Simulation summary

formula & system & theory & remark & relative energy with respect to the ferroelectric Pca2_1 phase [meV per formula unit] \\
\hline
(Lu, Nb) co-doped monoclinic HfO2 (P21/c) with 12.5% Lu and 12.5% Nb on the cation sites & 0 GPa, Hf24Lu4Nb4O64 quasirandom supercell, single configuration & r²SCAN & not checked against measurements & -46.7 \\
(Gd, Nb) co-doped monoclinic HfO2 (P21/c) with 12.5% Gd and 12.5% Nb on the cation sites & 0 GPa, Hf24Gd4Nb4O64 quasirandom supercell, single configuration & r2SCAN+rVV10 & not checked against measurements & -17.0 \\
tetragonal (P42/nmc) Hf0.5Zr0.5O2 with Sc on 6.25% of the cation sites, compensating vacancies on 1.56% of the O sites and uncompensated vacancies on 1.56% of the O sites & stress-free, one quasi-random Hf15Zr15Sc2O62 cell & DFT-LDA & the same calculation in r2SCAN+rVV10 missed its lab check & 12.0 \\
Hf0.5Zr0.5O2 in the tetragonal P42/nmc structure with Er replacing 6.25% of the cations, charge-balanced by vacancies on 1.56% of the O sites & 0 GPa, Hf15Zr15Er2O63 quasirandom supercell, single configuration & DFT-LDA & the same calculation in r2SCAN+rVV10 missed its lab check & 2.7 \\
ZrO2 in the tetragonal P42/nmc structure with Sc replacing 6.25% of the cations, charge-balanced by vacancies on 1.56% of the O sites & 0 GPa, Zr30Sc2O63 quasirandom supercell, single configuration & HSE06 on r2SCAN+rVV10 geometries & the same calculation in r2SCAN+rVV10 missed its lab check & 16.8 \\
HfO2, tetragonal, S.G. P42/nmc, 12.5% of cation sites occupied by Ti & 0 GPa, Hf28Ti4O64 quasirandom supercell, single configuration & DFT-LDA & the same calculation in r2SCAN+rVV10 missed its lab check; the tetragonal cell is distorted, and is tetragonal only on average & 40.4 \\
orthorhombic antipolar Hf0.5Zr0.5O2 (space group No. 61, Pbca) containing gallium on 12.5% of its cation sites and charge-balancing oxygen vacancies on 3.12% of its O sites & 0 GPa, Hf14Zr14Ga4O62 quasirandom supercell, single configuration & GGA-PBEsol & not checked against measurements & 17.6 \\
Hf0.5Zr0.5O2, tetragonal, S.G. P42/nmc, 3.12% of cation sites occupied by Ti & 0 GPa, Zr16Hf15TiO64 quasirandom supercell, single configuration & GGA-PBEsol & the same calculation in r2SCAN+rVV10 missed its lab check & 43.9 \\